Computed values

formula; space group; system; theory; remark; result
EuAg3Ga; No. 107; -; LDA (VWN); -; magnetic moment per atom 1.41 μ_B/atom
SrMg2P2O8; No. 148; -; DFT (PBEsol); -; static dielectric constant κ 13.1
Rb2BaThS4; P2/m; -; HISS; -; theoretical lowest direct bandgap 3.524 eV
TiZn2Sb; No. 123; -; PET-OMAD-S (machine-learned potential); without LO-TO splitting; highest optical phonon frequency at Γ 237 cm^-1
SrCaC4N4S4; C2; -; HSE06 hybrid DFT; -; "density ρ 2.277 g/cm3; ⟨d_NN⟩ 1.506 Å; lattice parameter a 10.09 Å; length of lattice vector b 6.485 Å; cell length c 8.028 Å; conventional unit cell angle β 89.36 °"
Fe3CoSn8; No. 89; -; DFT (PBEsol); doubtful; formation energy -0.07 eV/atom
CdZn4Se4Te; R3m; at 1 GPa; CHGNet 0.3.0 (machine-learned potential); -; volume 25.2 Å^3/atom
Ba2MgS3; No. 71; -; WC; -; volume 27.3 Å^3/atom